{"compound": "CuPd5AuSn", "space_group": "Amm2", "method": "PET-MAD-S 1.6 (machine-learned potential)", "volume [Å^3/atom]": 15.6}
{"compound": "Nb2Ru", "space_group": "I4/mmm", "system": "(001) facet, 19.1 Å film", "method": "GGA-PBEsol", "theoretical energy band gap [eV]": 0.00}